DFT results

Calculations on the point defect As(O) in B4 zinc(II) oxide (charge -1, atom: O with 4 Zn at 1.95 to 2.00 Å, 3.4 Å from the defect) with r²SCAN yield a QTAIM atomic charge of O in the ground state of -1.28 e and a change in O Bader charge relative to the perfect crystal of -0.01 e. With r²SCAN on r²SCAN+rVV10 geometries, we obtain for a surface O atom (bonded to 2 Al, and to Si of the adsorbate; accepting an H bond from O; 0.2 Å above the adsorbate-free surface's top heavy atom) beside the adsorbed product of the step O-SiMe2(NMe2)* + H2O → O-SiMe2(OH)* + HNMe2 (earlier: SiMe2(NMe2)2 binds at O-H and loses NMe2 as HNMe2) on hydroxylated α-Al2O3(0001) termination with 15.3 μ-OH/nm² (at a coverage of 0.73/nm²) (remark: the product may have lower forms) an atoms-in-molecules (AIM) charge on O in the ground state of -1.64 e and a Bader charge on core-ionised O, counting the hole's positive charge of -0.94 e. With r²SCAN on r²SCAN+rVV10 geometries, we obtain for a surface O atom (bonded to Hf, and to Hf of the adsorbate; level with the adsorbate-free surface's top heavy atom) beside the adsorbed product of the step O-HfCl3* + H2O → O-HfCl2(OH)* + HCl (earlier: HfCl4 binds at O-H and loses Cl as HCl) on am-HfO2 with a surface OH concentration of 6.7 per nm² (at a coverage of 0.84/nm²) (remark: one small patch, and a learned potential made the glass; the product may have lower forms) an atoms-in-molecules (AIM) charge on O in the ground state of -1.20 e and a Bader charge on core-ionised O, counting the hole's positive charge of -0.71 e. Calculations on an O atom (bonded to Mo) of intact adsorbed MoOCl4 on dried amorphous SiO2 substrate with exposed, strained silicon sites and 1.4 × 10¹⁴ free OH groups per cm² (at a coverage of 0.69/nm²) with r²SCAN on r²SCAN+rVV10 geometries (remark: one small patch, and a learned potential made the glass; the surface is metastable, as it has a lower form; at best metastable, as a reacted form is lower) yield an atoms-in-molecules (AIM) charge on O in the ground state of -0.64 e. Calculations on the V(O)–Al(Ga) center in InGaZnO4 (indium gallium zinc oxide) (P2/m) (ordered rows of gallium and zinc, defect charge 0, at the oxygen position 1.88 to 2.15 Å from 2 Ga and 1.97 Å from 2 Zn) with r²SCAN (remark: the vacancy's electrons may be shared out unevenly) yield a ⟨q_Bader⟩ over 4 O atoms at 3.4 Å from the defect centre of -1.30 e, a net Bader charge of one oxygen atom located 4.0 Å from the centre of the defect of -1.29 e and a ⟨q_Bader⟩ over 2 O atoms at 4.1 Å from the defect centre of -1.28 e. Calculations on an O atom (bonded to C, and to 2 Al of the surface) of intact adsorbed HCHO on pristine NiAl (110) facet (at a coverage of 1.08/nm²) with r²SCAN on r²SCAN+rVV10 geometries yield an atoms-in-molecules (AIM) charge on O in the ground state of -1.43 e, a Bader charge on core-ionised O, counting the hole's positive charge of -0.89 e and a Bader electron gain ΔN of the adsorbate in response to core ionization (overestimates the transferred charge) of 0.51. With r²SCAN, we obtain for the point defect V(O) in ordered Hf0.5Zr0.5O2 (Pc) (polar orthorhombic phase, Hf and Zr in alternate (001) planes, charge -2, on the O site with 2 Hf at 2.13 to 2.25 Å and 2 Zr at 2.13 to 2.26 Å, atom: O with 1 Hf at 2.08 Å and 2 Zr at 2.11 to 2.23 Å, 4.2 Å from the defect) (remark: the vacancy's electrons may be shared out unevenly) a QTAIM atomic charge of O in the ground state of -1.33 e and a change in O Bader charge relative to the perfect crystal of -0.01 e.